Computed values

methylated a-SiO₂ representing SiOCH, with surface densities of 2.8 nm⁻² for Si-CH₃ and 1.4 nm⁻² for OH, reaction PhSH → SPh* + H* (by S-H scission, opening one of the surface's Si-O bonds; PhSH = benzenethiol), 1.45 nm² supercell | rev-vdW-DF2//r2SCAN+rVV10 (remark: r2SCAN+rVV10 missed its lab check on barriers; one patch of a glass that a learned potential made; the saddle may be that of another motion; the slab may have a lower form) | activation energy E_a referenced to the adsorbed state 2.13 eV | apparent barrier (transition state vs. separated reactants) 1.35 eV
Si(001)-(2×1) with SB steps having rebonded edges and H passivation away from the reaction site, reaction Si2H6(g) → Si2H5* + H* (dissociative adsorption) at two neighbouring rebonded atoms at a step's foot (bare Si and bare Si), 4.73 nm² surface cell | RPBE//r2SCAN+rVV10 (remark: r2SCAN+rVV10 missed its lab check on barriers) | E_a (relative to the adsorbed state) 0.02 eV | apparent activation energy (TS relative to the separated reactants) 0.25 eV | reverse barrier height E_b,rev 2.16 eV | E_a,overall (largest energy increase from any state to a later one) 0.25 eV